First-principles data

2H-MoS2, complex of nitrogen substituting for sulfur and niobium substituting for molybdenum, 2H polytype, at the measured lattice, charge 0, Cs symmetry, local vibrational mode: the highest of 4 / r2SCAN / harmonic wavenumber: 610 cm^-1 / harmonic vibrational frequency with the defect's ¹⁴N replaced by ¹⁵N: 592 cm^-1
hydroxylated (101) face of α-cristobalite SiO2 with 4.9 OH nm⁻² present as single silanols, band of the C-C stretch of CH bonded to two C and Hf (2 modes per cell) at the reacting site after the step O-H* + HfCp(NMe2)3 → O-Hf(C5H5)(NMe2)2* + HNMe2, computational cell 1.6 nm² in area / r2SCAN+rVV10 (remark: such values missed their lab check in r2SCAN+rVV10; the product may have lower forms) / harmonic freq. (intensity-weighted avg.): 1394 cm^-1 / ω_harm (D in place of H): 1365 cm^-1
gaseous HCN⁺, doublet, cation of: hydrogen cyanide / ωB97X-D3(BJ) / harmonic wavenumber of normal mode 1 of 4 in order of increasing frequency: 607 cm^-1 / harmonic wavenumber of normal mode 2 of 4 in order of increasing frequency: 776 cm^-1 / harmonic wavenumber of normal mode 3 of 4 in order of increasing frequency: 1950 cm^-1 / harmonic wavenumber of normal mode 4 of 4 in order of increasing frequency: 3204 cm^-1
monoclinic HfO2 (P2_1/c), complex of carbon substituting for oxygen and silicon substituting for hafnium, charge +2, at a 3-fold site of O, C1 symmetry, local vibrational mode: the 2nd highest of 2 / PBEsol at r2SCAN's lattice (remark: its lab check passed, but had no case like this; may lie within the host's longitudinal optical band) / harmonic wavenumber: 866 cm^-1
hydroxylated MgO(111), with 13.1 bridging OH per nm², band of the bend of OH bonded to three Mg (the lower in wavenumber of 2 such; 2 modes per cell) at the reacting site after the step O-H* + HfCl4 → O-HfCl3* + HCl, computational cell 0.9 nm² in area / r2SCAN+rVV10 (remark: such values missed their lab check in r2SCAN+rVV10; the product may have lower forms; less sure, as it couples to atoms that were held) / harmonic freq. (intensity-weighted avg.): 690 cm^-1 / ω_harm (D in place of H): 530 cm^-1
beta-Si3N4, complex of carbon substituting for silicon and phosphorus substituting for silicon, charge -3, C1 symmetry, local vibrational mode: the 2nd highest of 5 found about its light atoms, in a phonon gap / HSE06 at r2SCAN's lattice (remark: its lab check passed, but had no case like this; the defect has a further local mode, which wasn't calculated; further local modes may be missing) / harmonic wavenumber: 821 cm^-1
wurtzite GaN (P6_3mc), complex of tin substituting for gallium and the hydrogen interstitial, charge 0, Cs symmetry, local vibrational mode: the highest of 3, mainly a stretch of Sn-H / PBEsol at r2SCAN's lattice / harmonic wavenumber for a supercell of 72 lattice sites with single-k-point sampling: 1642 cm^-1
beta-Ga2O3 (C2/m), complex of carbon substituting for oxygen and the hydrogen interstitial, charge -1, at a 3-fold site of O, Cs symmetry, local vibrational mode: the 2nd highest of 4, a bend or wag of H across its bond to C / r2SCAN / harmonic wavenumber: 941 cm^-1 / ω_harm (¹²C → ¹³C at the defect's C): 928 cm^-1
hydroxylated α-Al2O3(0001) surface with 15.3 bridging OH groups per nm², band of the symmetric Si-C stretch of CH3 bonded to Si (one mode per cell) at the reacting site after the step O-H* + SiMe3(NMe2) → O-SiMe3* + HNMe2, computational cell 1.4 nm² in area / r2SCAN+rVV10 (remark: such values missed their lab check in r2SCAN+rVV10; the product may have lower forms) / harmonic wavenumber: 647 cm^-1
gaseous B(O)H⁺, doublet, cation of: hydridooxoboron / ωB97X-D3(BJ) / harmonic wavenumber of normal mode 1 of 4 in order of increasing frequency: 651 cm^-1 / harmonic wavenumber of normal mode 2 of 4 in order of increasing frequency: 740 cm^-1 / harmonic wavenumber of normal mode 3 of 4 in order of increasing frequency: 1484 cm^-1 / harmonic wavenumber of normal mode 4 of 4 in order of increasing frequency: 2849 cm^-1
diamond cubic Si (Fd-3m), Te on Si's site next to interstitial F, charge +1, C3v symmetry, local vibrational mode: the only one, mainly a stretch of Si-F / PBEsol at r2SCAN's lattice / harmonic wavenumber for a supercell of 64 lattice sites with single-k-point sampling: 559 cm^-1
clean Ru(0001), band of the C-H stretch of CH3 bonded to three Ru (one mode per cell) at the reacting site before the step Me* + H* → CH4 (earlier: CH4 dissociates at a bond to H), computational cell 1.0 nm² in area / r2SCAN+rVV10 (remark: such values missed their lab check in r2SCAN+rVV10) / harmonic wavenumber: 2936 cm^-1 / fundamental frequency in the Morse oscillator model: 2787 cm^-1 / ω_harm (D in place of H): 2160 cm^-1
Ge-I, complex of the hydrogen interstitial and the oxygen interstitial, at the measured lattice, charge +1, C2 symmetry, local vibrational mode: the highest of 5, mainly a stretch of O-H / PBEsol / harmonic wavenumber for a supercell of 64 lattice sites with single-k-point sampling: 3271 cm^-1
gaseous Mo(OH)⁻, quintet, anion of: hydroxomolybdenum / ωB97X-D3(BJ) / harmonic wavenumber of normal mode 1 of 3 in order of increasing frequency: 559 cm^-1 / harmonic wavenumber of normal mode 2 of 3 in order of increasing frequency: 658 cm^-1 / harmonic wavenumber of normal mode 3 of 3 in order of increasing frequency: 3828 cm^-1
4H-SiC (P63mc), Mg on Si's site next to interstitial O, 4H polytype, charge -2, C1 symmetry, local vibrational mode: the 2nd highest of 2 found about its light atoms, mostly of atoms other than the defect's O / RPBE at r2SCAN's lattice / harmonic wavenumber: 1079 cm^-1
A-La2O3, aluminum substituting for lanthanum, charge 0, C3 but nearly C3v symmetry, local vibrational mode: the highest of 3, 2-fold degenerate / PBEsol at r2SCAN's lattice (remark: its lab check passed, but had no case like this) / harmonic wavenumber: 652 cm^-1